First-principles data

## gamma-copper(I) bromide
DD-RSH-CAM results
theoretical E_g (DD-RSH-CAM): 3.79 eV
experiment: band gap = 2.91 eV (zinc blende, 300 K)

## Bi2GaSe4 in R-3m
optB88-vdW results
theoretical E_g: 0.00 eV

## Mg2ZnAs2 in P3m1
r²SCAN results
formation energy of the most stable exchange antisite pair: 0.08 eV

## TcAl4 in Cm, (11-1) surface
r²SCAN results
specific surface energy: 1.29 J/m^2

## SrInBi in P4/nmm
HSE06 with spin-orbit coupling results
theoretical E_g: 0.00 eV

## Ba3MgRu2O9 in P63/mmc, (10-10) surface
RPBE results
energy of hydrogen adsorption with the revised Perdew–Burke–Ernzerhof (RPBE) functional: -0.63 eV
CH3 adsorption energy (RPBE): 0.72 eV
RPBE ΔΔE_ads (H − CH3): -1.35 eV

## Fe3Ga3Si2 in P-1
r²SCAN results
shear modulus G: 64 GPa
Young's modulus of elasticity: 165 GPa

## In2Bi in P63/mmc
PBEsol results
volumetric mass density: 8.73 g cm⁻³
formation energy with respect to competing phases: 12 meV per atom
density of states at the Fermi level: 0.47 per eV per atom

## AgBi3(010) surface in Imm2
r²SCAN+D4 results
WF: 4.04 eV

## PrAgGa in Imm2
r²SCAN results
mean E_vac for a set of vacancies: 1.52 eV

## CaZn16Be15Se32 in I-4
B3LYP results
average volume per atom: 21.1 Å^3/atom

## Na5Hf2F13 in C2/m
G0W0 from r²SCAN, before the exciton results
theoretical fundamental gap from G0W0 without electron–hole interaction: 11.50 eV